DFT results

| Compound | Space group | Case | Functional | Remark | Result | experiment |
|---|---|---|---|---|---|---|
| Mo3Co3Al2 | #155 | - | DFT-PBEsol | - | cell volume per atom 13.1 Å³ per atom | - |
| Rb2BiSbO4 | #5 | +3% uniaxial deformation along [100] | DFT-PBEsol | - | lowest q = 0 optical phonon frequency ν_opt (minus sign if imaginary) 53.21 cm-1; average high-frequency dielectric constant 3.902; directionally averaged long-wavelength refractive index 1.975 | - |
| AuAgInSn3 | #25 | - | DFT-HSE06 | - | cell volume per atom 25.1 Å³ per atom | - |
| cubic gallium arsenide | - | - | DFT-HSE06 | doubtful: it includes the strain energy of another functional's geometry | formation enthalpy -0.46 eV per atom | formation enthalpy -72 kJ/mol (cubic) |
| K2BaS2 | #139 | - | DFT-HSE06 | - | density 3.091 g/cc; average nearest-neighbor distance ⟨d_NN⟩ 3.159 angstrom; cell parameter a 4.392 angstrom; c-axis lattice parameter 15.58 angstrom; average nearest-neighbor distance at the 4-coordinate K site 3.055 angstrom | - |
| La2Rh3Al | #166 | - | PET-OMat-S (machine-learned potential) | - | lowest q = 0 optical phonon frequency ν_opt (minus sign if imaginary) 80.47 cm-1 | - |
| Lu3AlC2F4 | #8 | - | PET-MAD-S 1.6 (machine-learned potential) | - | formation enthalpy -2.48 eV per atom | - |
| Cd2Zn3Te5 | #119 | - | DFT-PBEsol | - | calculated lowest direct band-gap energy E_dir 0.897 eV | Cd0.4Zn0.6Te (alloy, zincblende, F-43m): optical gap 1.7 eV (film, direct, thermally evaporated, annealed at 400 C in Ar, UV-VIS-NIR spectroscopy) |
| titanite-type CaGe2O5 | #15 | (001)-plane biaxial strain: +2% | SOGGA11-X | - | calculated energy gap 6.54 eV | - |
| PdPt2Cu | #123 | - | DFT-HSE06 | - | ω_max(Γ) of the simulation cell 238.0 cm-1 | - |
| Li2MgPbSe3S | P1 | - | DFT-PBEsol | - | cell volume per atom 25.1 Å³ per atom | - |
| lithium sodium sulfate (NaLiSO4) | #82 | in the unit cell of NaLiSeO4 | DFT-PBEsol | - | lowest q = 0 optical phonon frequency ν_opt (minus sign if imaginary) 111.4 cm-1 | - |